Computed values

Q: What does G0W0@r²SCAN give for platinum aluminum silicide (Pt3Al4Si4) [Ibam] (start: r²SCAN)?
A: The G0W0 electron lifetime at 2 eV is 11.5 fs, the hot-electron inelastic mean free path at 2 eV calculated with G0W0 is 4.9 nm, the quasihole lifetime at 2 eV from one-shot GW is 10.0 fs, the G0W0 hole inelastic mean free path at 2 eV is 4.6 nm and the hot-electron inelastic mean free path at 5 eV calculated with G0W0 is 1.6 nm.

Q: What does G0W0@r²SCAN give for tin antimonide (Sn4Sb) [I41/a]?
A: The G0W0 electron lifetime at 2 eV is 4.9 fs, the hot-electron inelastic mean free path at 2 eV calculated with G0W0 is 2.6 nm, the hot-electron inelastic mean free path at 5 eV calculated with G0W0 is 1.2 nm, the quasihole lifetime at 2 eV from one-shot GW is 11.0 fs and the G0W0 hole inelastic mean free path at 2 eV is 5.3 nm.

Task: estimate the G0W0@r²SCAN result for orthorhombic Ni2Si.
Answer: G0W0 electron lifetime at 2 eV 7.5 fs, hot-electron inelastic mean free path at 2 eV calculated with G0W0 3.8 nm, hot-electron inelastic mean free path at 5 eV calculated with G0W0 1.6 nm, quasihole lifetime at 2 eV from one-shot GW 5.0 fs and G0W0 hole inelastic mean free path at 2 eV 0.5 nm

Q: What does G0W0@r²SCAN give for hafnium telluride (Hf2Te3) [R-3] (start: r²SCAN)?
A: The G0W0 electron lifetime at 2 eV is 3.1 fs, the hot-electron inelastic mean free path at 2 eV calculated with G0W0 is 0.6 nm, the quasihole lifetime at 2 eV from one-shot GW is 9.9 fs, the G0W0 hole inelastic mean free path at 2 eV is 4.0 nm and the hot-electron inelastic mean free path at 5 eV calculated with G0W0 is 0.7 nm.